IrFeBr<sub>6</sub> (P-31c, No. 163); r2SCAN+U+rVV10; ⟨V<sub>Bader</sub>⟩(Fe): 10.4 Å³; ⟨V<sub>Bader</sub>⟩(Ir): 16.2 Å³; ⟨V<sub>Bader</sub>⟩(Br): 31.0 Å³
Rh<sub>3</sub>SrBAs (Cmcm, No. 63); DFT (r2SCAN); mean imaginary dielectric constant ε₂ due to interband transitions at wavelengths of 800 to 2500 nm: 26